Calculated properties

NiAs-type SnCu [P63/mmc, no. 194] was studied in DFT (r2SCAN) (remark: doubtful: it includes the strain energy of another functional's geometry), where its formation energy equals 0.0 eV/atom. Within DFT (PBEsol), Ti3MoSi3Ge [Pm, no. 6] (under biaxial strain of +3% in the (001) plane) is found to have a density of states within about 0.2 eV of the Fermi level of 0.710 states/eV per atom. NbWAl10 [P312, no. 149] (under biaxial strain of +0.75% in the (0001) plane) was studied in DFT (PBEsol) (remark: doubtful), where its density of states within about 0.4 eV of the Fermi level equals 0.309 states/eV per atom. ordered NaTa0.5Nb0.5O3 [R-3, no. 148] was studied in MACE-MPA-0 (machine-learned potential) (remark: without LO-TO splitting), where its highest zone-center phonon frequency equals 908 cm-1. Within SevenNet-l3i5 (machine-learned potential), CrMnB8 [P2/m, no. 10] is found to have a volume of 7 Å³/atom. Experimentally, unstrained CdCO3 (otavite, calcite type, R-3c) has a refractive index of 1.851 (at 589 nm, in the basal plane). calcite-type cadmium(II) carbonate (under biaxial strain of -1.2% in the (10-10) plane) was studied in DFT (PBE), where its lowest optical phonon at the zone centre (negative if imaginary) equals 91.33 cm⁻¹, its mean electronic relative permittivity equals 3.328 and its long-wavelength refractive index (mean over directions) equals 1.824. Within HSE03, Al7PAs5Sb [Cm, no. 8] (in the Ga7PAs5Sb lattice) is found to have a calculated smallest direct gap of 1.330 eV. Within DFT (PBE), SnMoO4 [Cmmm, no. 65] is found to have a calculated band gap of 0.0 eV. NaLiSb2Se4 [Pmm2] (-1% uniaxial strain along [001]) was studied in DFT (PBE) (remark: doubtful: the gap is so narrow that the bands may be inverted), where its mean electron effective mass equals 0.06 m_e. Within vdW-DF-C09, titanous chloride (TiCl3) [P-31m, no. 162] is found to have a net magnetic moment of 0.2 μB/atom. ordered Sn0.75Si0.25C [P-43m, no. 215] ((001) biaxial strain, ε_∥ = +1.6%, ε_⊥ = 0) was studied in PBE+D3, where its mean electron effective mass equals 0.52 m_e. Within MS2, InGaP2 [P3m1] is found to have a volume of 23 Å³/atom. Within DFT (PBE), MoReSe4 [P-6m2, no. 187] (remark: doubtful: the smearing may have much effect on the result) is found to have a net magnetic moment of 0.0 μB/atom. Within DFT (r2SCAN), Rb2KTaO8 [I-42m, no. 121] is found to have a mean electron effective mass of 1.48 m_e. As3N5 [Imm2, no. 44] (under biaxial strain of -1.2% in the (100) plane) was studied in DFT (PBEsol), where its hole mass (harmonic mean over directions) equals 1.379 m_e, its energy relative to the unstrained cell equals 1.843 meV/atom and its mean in-plane stress, positive in tension equals -1.969 GPa. vanadium(II) selenide (VSe) [Cmcm, no. 63] (under +1.5% shear between [010] and [001]) was studied in RPBE, where its net magnetic moment equals 0.0 μB/atom.